DFT results

The H-Sc pair (H_i–Sc_Hf) in HfZrO4 (space group Pc) (net magnetization 1 μB (q = +1), 0 μB (q = 0), metastable geometry for q = +1) was studied in hybrid DFT (HSE06) (remark: such energies were too low in their lab check), where its vertical PL energy, conduction band electron captured by the defect at q = +1 equals 3.83 eV.

the second intermediate in the aqueous cleavage of the Si-Ge bond of Si(OH)3-Ge(GeH3)3 (a cluster model of SiGe) by HF (3 further explicit waters, etchant at 1 mol/L, associative path; at this point: with the bond broken and a new group on the center) was studied in ωB97M-V/SMD//B3LYP-D4, where its net atomic charge of the silicon centre from intrinsic atomic orbitals equals 2.00 e, its intrinsic atomic orbital (IAO) charge of the departing germanium equals -0.46 e and its Si-F Wiberg bond order (new bond) equals 0.62.

Within r2SCAN ΔSCF on HSE06 geometries, an O atom (bonded to 2 Si at 1.60 to 1.62 Å with an angle of 149°; 4.3 Å from the defect's centre; 4.2 Å into the amorphous SiO2 from the other interface) at interstitial H (charge -1; 5.3 Å into the amorphous SiO2 from the interface) in a stack of SiO2 on Si(001) under 1.5% biaxial tension (remark: atoms' shifts narrowly missed their lab check; one small model of the interface) is found to have an O 1s core-level shift with respect to the mean binding energy in the interior of a-SiO2 without the defect of -0.78 eV.

Within DFT (r2SCAN), In on the N site (In_N) in V2N (space group P-31m) (most stable of the symmetry-inequivalent sites) (remark: not checked against measurements) is found to have a heat of solution of indium (references: bulk In, N2) of 9.52 eV.

The H-C pair (H_i–C_Si) in α-quartz SiO2 (space group P3221) (net magnetization 0 μB (q = +1), 1 μB (q = 0), metastable geometry for q = +1) was studied in HISS (remark: it has rearranged away from the named sites; one charge is never the lowest (negative U); other motions may carry the capture; one vibration describes it poorly; such barriers missed their lab check, and real ones can be far lower), where its Marcus barrier for electron capture in charge state +1 equals 0.08 eV.

cyclo[CCH2CH2CCHCH2CHCH]* → cyclo[CCCH2CH2CCHCH2CH]* + H* on Ir(100) was studied in r2SCAN+rVV10//rev-vdW-DF2 (remark: not checked against measurements), where its surface reaction energy ΔE, each adsorbate in its own cell equals -0.45 eV.

the aqueous cleavage of the Si-O bond of Si(OSiH3)2(NH2)-OSiH3 (a cluster model of silicon oxynitride) by H3PO4 (3 further explicit waters, etchant at 1 mol/L, a second alternative to the lowest path found, associative path) was studied in r2SCAN-D4/SMD//B3LYP-D4 (remark: this method missed its lab check), where its Gibbs free energy barrier at 25 °C (largest rise from the reactants or any preceding minimum) equals 56.6 kJ mol⁻¹.

Within rev-vdW-DF2 with HSE06 band edges, Sn on As's site in InAl3As4 (space group P-43m) (an ordered alloy, with the pure elements as reservoirs) (remark: not checked against measurements) is found to have a formation energy for EF in the middle of the band gap of 1.99 eV and a thermodynamically stable charge state at EF = E_VBM + Eg/2 of -1 e.

Within TASK on r2SCAN geometries, InGaZnO4 (R3m) with Hf on 4% of the Zn sites (4.9×10²⁰ cm⁻³) (crystal with Ga and Zn in separate layers, periodic array of neutral dopants, at the undoped r2SCAN lattice, no spin-orbit coupling) (remark: not checked against measurements) is found to have a shift of the valence band maximum on doping, referenced to the host atomic cores of -0.034 eV, an unfolded spectral weight of the valence band maximum of 84 %, a hafnium character of the valence band edge of 0.1 %, a CBM shift upon doping, with host-core alignment of -0.068 eV, an unfolded weight at the conduction band edge Ec of 99 % and an atom-projected weight of Hf at the conduction band edge EC of 0.4 %.

Within DFT (PBEsol), Ru diffusion along the symmetrical [1-10] tilt boundary (Σ = 3, (112) boundary plane) in body-centred cubic Mo (remark: the same calculation in r2SCAN missed its lab check) is found to have a diffusion activation energy along [1-10], including any defect formation of 3.81 eV, a diffusion activation energy along [11-1], including any defect formation of 3.85 eV, an activation energy in the easiest direction minus the bulk value of 0.05 eV and an Ea,gb(min) − Ea,bulk + ΔE_seg of -0.37 eV.

The reaction Si-H* + Zr(NMe2)4 → Si-Zr(NMe2)3* + HNMe2 (ligand exchange on a hydrogen-ended surface) on silicon (111) surface with one Si–H bond per top-layer atom (calculated in a cell of 1.15 square nanometers) was studied in transition-state theory on HSE06-D3(BJ)//r2SCAN+rVV10 with a ωB97M-V cluster correction (remark: not checked against measurements; a lower path may exist), where its log10 of the rate constant (s⁻¹) for reaction from the adsorbed state at 100 °C equals 2.5, its log10 of the rate constant (s⁻¹) for reaction from the adsorbed state at 200 °C equals 4.7, its log10 of the rate constant (s⁻¹) for reaction from the adsorbed state at 300 °C equals 6.1 and its log10 of the rate constant (s⁻¹) for reaction from the adsorbed state at 400 °C equals 7.2.

Within TASK on r2SCAN geometries, cubic BN (F-43m) with Ge on 1.56% of the N sites (1.3×10²¹ cm⁻³) (periodic array of neutral dopants, at the undoped r2SCAN lattice, site symmetry 3m, no spin-orbit coupling) (remark: not checked against measurements; another form is close in energy, and other methods may prefer it) is found to have a calculated mean energy of the lowest majority-channel dopant-induced gap band relative to the valence-band maximum of 1.55 eV, a calculated bottom of the lowest in-gap impurity band (majority spin) above the VBM of 1.36 eV, a calculated top of the lowest majority-spin impurity band in the gap above the valence band edge of 1.94 eV, an electron filling of the lowest-lying majority-spin impurity band within the bandgap of 100 %, a Ge weight of the lowest majority-spin impurity band in the band gap of 34 % and a weight on atoms neighboring Ge of the lowest majority-spin impurity band in the band gap of 27 %.